## Zr3Al3C5 (zirconium aluminum carbide) [P-6m2]
DFT (r2SCAN) results
G: 159 GPa
Young's modulus E: 379 GPa
measured: Zr3Al3C5 (P63/mmc): shear modulus 157 GPa (ceramic), Young's modulus 374 GPa (ceramic)